NiAuZn3 (space group P21/m), (010) surface, 5.5 Å film | PET-OMat-S (machine-learned potential) | surface energy σ 1.15 J/m^2
barite (BaSO₄), (0 0 1) slab, 3.6 Å film | SevenNet-0+D3(BJ) (machine-learned potential) | surface energy σ 0.50 J/m^2
InGa₄As₅ (space group Cm, No. 8), (0 1 0) slab, 4.1 Å film | r2SCAN | surface energy σ 0.53 J/m^2
Mo2Ru4CuAl (space group R-3m), (11-20) surface, 8.5 Å film | r2SCAN+D3(BJ)+SOC (remark: doubtful: it includes the strain energy of another functional's geometry) | surface energy σ 3.19 J/m^2
CoPd₃ (space group R-3m, No. 166), (11-20) slab, 4.0 Å film | GAM | surface energy σ 1.44 J/m^2
CoNiZn₂ (space group Fm-3m, No. 225), (1 1 0) slab, 8.0 Å film | BEEF-vdW (remark: doubtful: it includes the strain energy of another functional's geometry) | surface energy σ 1.52 J/m^2
CaHf₄Zn₅ (space group P4/mmm, No. 123), (1 1 0) slab, 9.4 Å film | HSE06 (remark: doubtful: it includes the strain energy of another functional's geometry) | surface energy σ 1.49 J/m^2
CdO (space group Pm-3n, No. 223), (1 1 0) slab, 8.8 Å film | N12 | surface energy σ 0.48 J/m^2; vs expt.: CdO (Fm-3m): mean surface energy = 0.5 J/m² (rough surface enthalpy from heat of dissolution of powder, heat of solution calorimetry)
LaSbO₄ (space group I4₁/a, No. 88), (0 0 1) slab, 11.6 Å film | MACE-MPA-0 (machine-learned potential) | surface energy σ 0.73 J/m^2
ZrRhAu (space group I4mm), (100) surface, 8.5 Å film | HSE06 (remark: doubtful: it includes the strain energy of another functional's geometry) | surface energy σ 2.01 J/m^2
Sc3HfCu2 (space group P4/mmm), (110) surface, 6.8 Å film | HSE06 (remark: doubtful: it includes the strain energy of another functional's geometry) | surface energy σ 1.46 J/m^2
Ba4AgGe (space group C2/c), (001) surface, 6.2 Å film | PET-OMAD-S (machine-learned potential) | surface energy σ 0.12 J/m^2
RbEuS₂ (space group R-3m, No. 166), (11-20) slab, 6.2 Å film | HSE06 (remark: doubtful: it includes the strain energy of another functional's geometry) | surface energy σ 0.64 J/m^2
LaRhSn (space group P-62m, No. 189), (10-10) slab, 12.8 Å film | r2SCAN+SOC (remark: doubtful: it includes the strain energy of another functional's geometry) | surface energy σ 1.10 J/m^2
Sc3Co2Zn (space group P4/mmm), (101) surface, 5.9 Å film | MACE-MPA-0 (machine-learned potential) | surface energy σ 1.63 J/m^2
YCu₄ (space group I4/mmm, No. 139), (0 0 1) slab, 4.4 Å film | PBEsol | surface energy σ 1.27 J/m^2